DFT results

GGA-PBEsol gives Ti2Ni3Si in P63/mmc a density of 6.80 g/cm^3, an E_hull (compound itself excluded from the hull) of 25 meV per atom and a N(E_F) of 0.97 per eV per atom.

r²SCAN predicts that the (01-11) surface of SrGaSiH in P3m1 (remark: may be polar) has a specific surface energy of 1.05 J/m^2.

r²SCAN gives Au1 Rb1 Sn3 in I4mm a heat of formation of -0.26 eV atom⁻¹.

r²SCAN predicts that Ag2 Bi1 Cs1 S3 in P2_1/c has a minimum swap energy ΔE_swap over pairs of unlike atoms of 1.21 eV.